Calculated properties

crystal & method & electron Fröhlich coupling constant α & large electron polaron binding energy [meV] & hole Fröhlich coupling constant α & large hole polaron binding energy [meV] & m_pol* (large hole polaron) [m0] & electronic dielectric constant used for the polaron calculation \\
\hline
lithium niobite (NbLiO2) & r2SCAN & 1.64 & 110.3 & 0.84 & 55.9 & 0.799 & 8.26 \\